Q: What does r2SCAN meta-GGA give for a S$_{Si}$-H$_{i}$ pair in c-Si (charge +1, C3v symmetry, atom: the defect's H, with 1 Si as neighbours)?
A: The largest eigenvalue of the on-site force-constant matrix (all other atoms held fixed) is 14.1 eV/Å², the on-site force constant along the intermediate principal axis (all other atoms fixed) is 2.33 eV/Å², the smallest eigenvalue of the on-site force-constant matrix with all other atoms held fixed is 2.28 eV/Å² and the decrease in harmonic zero-point energy on replacing hydrogen with deuterium is 63 meV.

Task: estimate the r2SCAN meta-GGA result for C on Si's site next to C on Si's site in α-quartz SiO2 (space group P3221) (charge +1, C1 symmetry, atom: the defect's C with the shorter distance to its nearest O, with 3 O as neighbours).
Answer: largest eigenvalue of the on-site force-constant matrix (all other atoms held fixed) 94.6 eV/Å², on-site force constant along the intermediate principal axis (all other atoms fixed) 51.3 eV/Å² and smallest eigenvalue of the on-site force-constant matrix with all other atoms held fixed 21.2 eV/Å²

Task: estimate the r2SCAN meta-GGA result for a B$_{Mg}$-H$_{i}$ pair in MgO (space group No. 225) (charge 0, C3v symmetry, atom: the defect's B, with 1 H, 3 O and 3 Mg as neighbours).
Answer: largest eigenvalue of the on-site force-constant matrix (all other atoms held fixed) 50.7 eV/Å², on-site force constant along the intermediate principal axis (all other atoms fixed) 17.5 eV/Å² and smallest eigenvalue of the on-site force-constant matrix with all other atoms held fixed 17.4 eV/Å²

Q: What does r2SCAN meta-GGA give for a H$_{i}$-O$_{i}$ pair in α-Al$_{2}$O$_{3}$ (charge -1, C1 symmetry, atom: the defect's O, with 4 Al and 3 O as neighbours)?
A: The largest eigenvalue of the on-site force-constant matrix (all other atoms held fixed) is 39.1 eV/Å², the on-site force constant along the intermediate principal axis (all other atoms fixed) is 21.6 eV/Å² and the smallest eigenvalue of the on-site force-constant matrix with all other atoms held fixed is 17.9 eV/Å².

Task: estimate the r2SCAN meta-GGA result for the Si$_{C}$ defect in 4H-SiC (space group No. 186) (4H polytype, charge +1, nearly C3v symmetry, atom: the defect's Si, with 4 Si as neighbours) (remark: may depend on the cell's size and k-points).
Answer: largest eigenvalue of the on-site force-constant matrix (all other atoms held fixed) 27.8 eV/Å², on-site force constant along the intermediate principal axis (all other atoms fixed) 23.8 eV/Å² and smallest eigenvalue of the on-site force-constant matrix with all other atoms held fixed 16.9 eV/Å²

Task: estimate the r2SCAN meta-GGA result for an Al$_{Ga}$-O$_{i}$ pair in InGaZnO$_{4}$ (space group No. 10) (Ga and Zn ordered in rows, charge 0, Cs symmetry, atom: the defect's Al, with 5 O as neighbours).
Answer: largest eigenvalue of the on-site force-constant matrix (all other atoms held fixed) 24.6 eV/Å², on-site force constant along the intermediate principal axis (all other atoms fixed) 22.6 eV/Å² and smallest eigenvalue of the on-site force-constant matrix with all other atoms held fixed 20.9 eV/Å²

Task: estimate the r2SCAN meta-GGA result for Si on Zr's site next to interstitial O in monoclinic ZrO2 (space group P21/c) (charge 0, at a 3-fold site of O, C1 symmetry, atom: the defect's Si, with 5 O as neighbours) (remark: the structure may be metastable in r2SCAN).
Answer: largest eigenvalue of the on-site force-constant matrix (all other atoms held fixed) 34.2 eV/Å², on-site force constant along the intermediate principal axis (all other atoms fixed) 31.1 eV/Å² and smallest eigenvalue of the on-site force-constant matrix with all other atoms held fixed 22.0 eV/Å²

Q: What does r2SCAN meta-GGA give for a C$_{O}$-Ca$_{Ga}$ pair in monoclinic Ga$_{2}$O$_{3}$ (charge 0, at a 6-fold site of Ga and a 3-fold site of O, C1 symmetry, atom: the defect's C, with 1 O, 2 Ga and 1 Ca as neighbours)?
A: The largest eigenvalue of the on-site force-constant matrix (all other atoms held fixed) is 29.9 eV/Å², the on-site force constant along the intermediate principal axis (all other atoms fixed) is 24.5 eV/Å² and the smallest eigenvalue of the on-site force-constant matrix with all other atoms held fixed is 8.22 eV/Å².

Q: What does r2SCAN meta-GGA give for a C$_{N}$-C$_{N}$ pair in sinoite (Si$_{2}$N$_{2}$O) (charge 0, C1 symmetry, atom: one of the defect's two C, with 3 Si as neighbours)?
A: The largest eigenvalue of the on-site force-constant matrix (all other atoms held fixed) is 37.1 eV/Å², the on-site force constant along the intermediate principal axis (all other atoms fixed) is 35.7 eV/Å² and the smallest eigenvalue of the on-site force-constant matrix with all other atoms held fixed is 8.58 eV/Å².

Task: estimate the r2SCAN meta-GGA result for a B$_{C}$-Be$_{C}$ pair in diamond (C) (charge 0, nearly C3v symmetry, atom: the defect's B, with 3 C and 1 Be as neighbours).
Answer: largest eigenvalue of the on-site force-constant matrix (all other atoms held fixed) 43.8 eV/Å², on-site force constant along the intermediate principal axis (all other atoms fixed) 43.1 eV/Å² and smallest eigenvalue of the on-site force-constant matrix with all other atoms held fixed 17.8 eV/Å²

Q: What does r2SCAN meta-GGA give for a C$_{Si}$-V$_{N}$ pair in beta-Si$_{3}$N$_{4}$ (charge 0, Cs symmetry, atom: the defect's C, with 3 N as neighbours)?
A: The largest eigenvalue of the on-site force-constant matrix (all other atoms held fixed) is 36.1 eV/Å², the on-site force constant along the intermediate principal axis (all other atoms fixed) is 35.8 eV/Å² and the smallest eigenvalue of the on-site force-constant matrix with all other atoms held fixed is 9.73 eV/Å².

Task: estimate the r2SCAN meta-GGA result for interstitial H next to interstitial O in bixbyite In2O3 (space group Ia-3) (charge +1, C1 symmetry, atom: the defect's H, with 1 O as neighbours).
Answer: largest eigenvalue of the on-site force-constant matrix (all other atoms held fixed) 23.6 eV/Å², on-site force constant along the intermediate principal axis (all other atoms fixed) 6.81 eV/Å², smallest eigenvalue of the on-site force-constant matrix with all other atoms held fixed 3.62 eV/Å² and decrease in harmonic zero-point energy on replacing hydrogen with deuterium 86 meV

Q: What does r2SCAN meta-GGA give for a Si$_{Hf}$-Li$_{i}$ pair in m-HfO$_{2}$ (charge -1, C1 symmetry, atom: the defect's Si, with 3 O and 1 Li as neighbours)?
A: The largest eigenvalue of the on-site force-constant matrix (all other atoms held fixed) is 31.3 eV/Å², the on-site force constant along the intermediate principal axis (all other atoms fixed) is 23.9 eV/Å² and the smallest eigenvalue of the on-site force-constant matrix with all other atoms held fixed is 17.5 eV/Å².

Task: estimate the r2SCAN meta-GGA result for the H$_{i}$ defect in 2H-MoS$_{2}$ (space group No. 194) (2H polytype, at the measured lattice, charge +1, C3v symmetry, atom: the defect's H, with 1 S as neighbours).
Answer: largest eigenvalue of the on-site force-constant matrix (all other atoms held fixed) 21.7 eV/Å², on-site force constant along the intermediate principal axis (all other atoms fixed) 0.81 eV/Å², smallest eigenvalue of the on-site force-constant matrix with all other atoms held fixed 0.74 eV/Å² and decrease in harmonic zero-point energy on replacing hydrogen with deuterium 59 meV

Task: estimate the r2SCAN meta-GGA result for a B$_{Al}$-O$_{N}$ pair in wurtzite AlN (space group No. 186) (charge +1, Cs symmetry, atom: the defect's B, with 3 N as neighbours).
Answer: largest eigenvalue of the on-site force-constant matrix (all other atoms held fixed) 26.7 eV/Å², on-site force constant along the intermediate principal axis (all other atoms fixed) 26.5 eV/Å² and smallest eigenvalue of the on-site force-constant matrix with all other atoms held fixed 17.1 eV/Å²